Simulation summary

Calculations on the (110) surface of MgRuGa (I4mm) (9.0 Å film) with HSEsol+SOC yield a calculated band gap of 0.00 eV.
Calculations on a (11-20) slab of PdMnS₂ (R-3m, #166) (4.7-Å-thick slab) with hybrid DFT (HSE06) yield a calculated band gap of 0.00 eV.